First-principles data

crystal, symmetry, case, method, remark, result
InLiO, P4/mmm, -, DFT-PBE, -, density of states within about 0.4 eV of the Fermi level 0.160 states/eV per atom
Hf3S3Te2Se, P31m, -, DFT-PBE, doubtful: it includes the strain energy of another functional's geometry, formation energy -1.26 eV per atom
CuSnO2, P4mm, -, DFT (LDA), doubtful, density of states within about 0.4 eV of the Fermi level 0.400 states/eV per atom
Pt2GeSi, Pmma, "(100) surface, 9.8 Å film", DFT-PBEsol, -, calculated band gap 0.00 eV
In6PAs5, P2, "Si substituting for As (site 3 of 3), 1 out of 10", DFT-PBEsol, doubtful: it includes the strain energy of another functional's geometry, substitution energy 1.50 eV
MgO, -, "film with its surfaces parallel to the (001) planes, around 8 Å in thickness", DFT (LDA), -, lattice constant a 2.943 Å; mean distance to the nearest neighbour 2.074 Å; height between the outermost atoms 6.291 Å
YAlSc2In2N6, C2, -, DFT-PBE, -, calculated band gap 1.61 eV
NaGe3P3, Pmc21, "neutral Ge vacancy (next to 1 Ge and 2 P), 28-atom supercell, referenced to the pure elements", DFT-PBE, "doubtful: the cell, or its vacuum, may be too small for this result", formation energy 1.02 eV
Ti2PtNiSi2, Pmc21, "neutral Si vacancy (site 2 of 2), 24-atom supercell, referenced to the pure elements", DFT-r2SCAN, doubtful: it includes the strain energy of another functional's geometry, formation energy 3.29 eV
Mg3FeF8, Cmmm, -, DFT-HSE06, doubtful, calculated widest gap near the Fermi level 4.393 eV
ordered Sc0.75Al0.25N, C2/m, "neutral N vacancy (next to 1 Al and 5 Sc), 32-atom supercell, referenced to the pure elements", DFT-PBEsol, -, formation energy 3.48 eV
Mn2VSbTe5, P3m1, "sheet, 2 layers", PBE+D3(BJ), -, density of states within about 0.2 eV of the Fermi level 0.644 states/eV per atom; spin polarisation near the Fermi level 56.41 %; largest spin moment on one atom 4.076 μB
Ta4SeS, P4mm, -, DFT-PBE, -, density of states within about 0.2 eV of the Fermi level 0.515 states/eV per atom
MoRu7, Cmm2, -, DFT-PBEsol, -, density of states within about 0.4 eV of the Fermi level 0.811 states/eV per atom
AsFe2SbO6, R3m, -, DFT-PBE, -, lattice constant a 5.636 Å; lattice constant c 14.63 Å
Na2Te, Fm-3m, "neutral Na vacancy, 24-atom simulation cell", DFT-PBE, -, net spin moment of the cell 0.999 μB; largest spin moment on one atom 0.105 μB